First-principles data

compound & theory & remark & single-path rate of place exchange between adatom and surface atom at 25 °C [s⁻¹] & single-path rate of place exchange between adatom and surface atom at 100 °C [s⁻¹] & single-path rate of place exchange between adatom and surface atom at 250 °C [s⁻¹] & single-path rate of place exchange between adatom and surface atom at 400 °C [s⁻¹] \\
\hline
a single Ru adatom on Cu(100) with Mo in a quarter of its top layer & transition-state theory on RPBE with PBEsol's prefactor & not checked against measurements; the added element's arrangement is assumed; the prefactor is assumed, and may be tenfold off & 3.0 & 940 & 660000 & 2.5e+07 \\